Computed values

Task: estimate the r²SCAN+rVV10 result for orthorhombic GeS₂(111) surface (top layer S, then Ge and S and, on the other side, top layer S, then S and 2 S).
Answer: mean E_surf 0.27 J/m², occupied surface-state energy referenced to the valence band top 0.33 eV and average of the principal surface stresses (mean of both faces, tension positive) 0.2 N/m

Q: What does r²SCAN with HSE06 band edges give for oxygen replacing phosphorus in Na3As-type Li₃P (in the growth that favours it most)?
A: The E_f(q = +1, E_F = E_VBM) is 0.21 eV and the E_f(q = 0, E_F = E_VBM) is 1.48 eV.

Q: What does r²SCAN with HSE06 band edges give for cobalt replacing magnesium in ZnMg₂P₂ (P3m1, trigonal) (site 1a at 0 0 0) (remark: further charges may be stable)?
A: The luminescence band width at 300 K for capture of a hole by the defect with charge -1 is 0.36 eV.

Q: What does r²SCAN+rVV10 with HSE06 band edges give for Ce on V's site in V2O5 (Pnma) (site 4c at 0.07 0.25 0.11)?
A: The E_ZPL (hole capture, initial charge -1) is 1.84 eV, the relaxation energy for hole capture in charge state -1 is 0.87 eV, the average phonon energy for hole capture in charge state -1 is 45 meV, the classical activation energy for non-radiative capture of a hole by the defect with charge -1 is 0.27 eV, the E_em (radiative h⁺ capture, initial charge -1) is 0.98 eV and the luminescence band width at 300 K for capture of a hole by the defect with charge -1 is 0.56 eV.

Q: What does r²SCAN give for Ga₃Fe₅(110) surface (Cmmm, orthorhombic) (top layer half a plane of FeGa, then FeGa and 2 Fe)?
A: The perpendicular relaxation of the outermost gallium atoms away from the slab's central plane is -0.02 angstrom and the perpendicular relaxation of the outermost iron atoms away from the slab's central plane is -0.26 angstrom.

Task: estimate the r²SCAN+rVV10 result for a small hole polaron in TaCu₂AgSe₄ (P4̄2m, tetragonal) (remark: no self-trapped carrier was found).
Answer: trapping energy E_trap 0.00 eV

Q: What does HSE06 give for CrSrP₂O₇(011) surface (P2₁/c, monoclinic) (top layer Sr, then half a plane of O, Cr and O, from the bulk band edges)?
A: The E_vac − E_VBM is 4.6 eV.

Q: What does HSE06 give for a vacancy on the boron sublattice in stillwellite-type BaBPO₅ (remark: further charges may be stable)?
A: The ε(−2/−3) − E_v is 2.88 eV and the E_c − ε(−2/−3) is 4.65 eV.

Task: estimate the r²SCAN result for AgYSb₂(001) surface (P4/nmm, tetragonal) (top layer 2 Sb, then Y and, on the other side, top layer Y, then Sb).
Answer: mean E_surf 0.91 J/m² and average of the principal surface stresses (mean of both faces, tension positive) -0.2 N/m

Q: What does r²SCAN with HSE06 band edges give for a nickel self-interstitial in hexagonal perovskite NiBaO₃?
A: The ε(+2/+1) − E_v is 1.48 eV, the E_c − ε(+2/+1) is 1.77 eV, the ε(−1/−2) − E_v is 2.67 eV and the E_c − ε(−1/−2) is 0.58 eV.

Task: estimate the HSE06 result for SnP₂Se₃S₃ (R3, rhombohedral).
Answer: calculated band gap of the monolayer 1.69 eV

Task: estimate the HSE06 result for Ba on Hf's site next to N on O's site in monoclinic HfO2 (P21/c) (remark: the host may rearrange around Ba_Hf–N_O(+3)).
Answer: M_tot (q = +3) 0 μ_B

Q: What does r²SCAN give for monoclinic double perovskite NbYSr₂O₆(010) surface (top layer O, then O and SrO, from the bulk band edges)?
A: The E_vac − E_VBM is 6.4 eV.

Task: estimate the r²SCAN with HSE06 band edges result for a rubidium antisite on the thulium site in TmRbO₂ (R3̄m, rhombohedral) (remark: further charges may be stable).
Answer: number of unpaired electrons outside 4f shells in charge state -1 1 and number of unpaired electrons outside 4f shells in charge state -2 0.00

Task: estimate the r²SCAN result for N on O's site next to interstitial H in theta-Al2O3 (C2/m).
Answer: ε(+2/0) − E_v -0.16 eV and ε(0/−2) − E_v 4.95 eV

Task: estimate the r²SCAN result for Ru₄BaSb₁₂(211) surface (Im3̄, cubic) (top layer Sb, then Sb and Sb).
Answer: vacuum work function 4.6 eV